First-principles data

With RPBE ΔSCF on r2SCAN+rVV10 geometries, we obtain for a surface Ti atom (bonded to 5 N, and to I of the adsorbate; 0.1 Å below the adsorbate-free surface's top heavy atom; one of 3 alike) beside reacted SiI4 (split into I3Si (on Ti) and I (on Ti)) on bare TiN(100) (coverage 0.86 per nm²) (remark: its lab check passed, but had no case like this; its calibration, in a metal, may not carry over; other products may be lower) a core-level Ti 2p3/2 binding energy (from the Fermi level, calibrated to one measured line) of 454.92 eV.